Computed values

Task: estimate the r2SCAN with semicore states result for an O atom (bonded to 4 In at 2.13 to 2.30 Å) in a-In2O3 (sample 4, generated by quenching, no defect introduced) (remark: such values missed their lab check; a learned potential made the glass).
Answer: ¹⁷O quadrupole coupling constant (C_Q) -1.71 MHz

Q: What does r2SCAN+rVV10 give for an O atom (bonded to H and C, and to Cu of the surface) of intact adsorbed ethylene glycol on bare Cu(111) (coverage 1.14 per nm²)?
A: The O–H bond length is 0.97 angstrom, the O–C bond length is 1.44 angstrom, the length of the O-Cu bond to the substrate is 2.14 angstrom and the vertical distance above the highest heavy atom of the adsorbate-free surface is 2.2 angstrom.